Calculated properties

GGA-PBEsol predicts that Mo self-diffusion along the Σ3 (112)[1-10] symmetric tilt grain boundary in bcc Mo (remark: the same calculation in r2SCAN missed its lab check; may depend on the cell's width) has an E_m of the Mo self-interstitial along [1-10] of 1.11 eV.